DFT results

Q: What does GGA-PBEsol give for orthorhombic InNi2Te(100) surface (space group Pbcm, No. 57) (7.9 Å thick layer)?
A: The workfunction is 4.51 eV.

Q: What does r²SCAN give for tetragonal AlSb(001) surface (space group P42/mnm, No. 136) (10.9 Å thick layer)?
A: The γ_surf is 0.54 J/m².

Task: estimate the r2SCAN+rVV10 result for the Al_Mg defect in triclinic Ga2MgSe2Te2 (space group P1, No. 1) (substitution level 1/5) (remark: doubtful: it includes the strain energy of another functional's geometry).
Answer: substitution energy E_sub 2.01 eV

Task: estimate the HSE result for cubic InNi3 (space group Pm-3m, No. 221).
Answer: mean density of states in a window of roughly ±0.4 eV centred on EF 0.316 states/eV per atom and maximum spin magnetic moment on a single atom 0.563 μ_B